{"formula": "Sc4BiSb2Te", "sg": "P2/m", "case": "121Sb Mössbauer spectrum", "xc": "r2SCAN+rVV10", "mean isomer shift against InSb [mm/s]": 1.49}
{"formula": "V2FeRuSb2", "sg": "#6", "case": "antimony-121 Mössbauer spectra", "xc": "r2SCAN", "mean isomer shift against InSb [mm/s]": 2.90}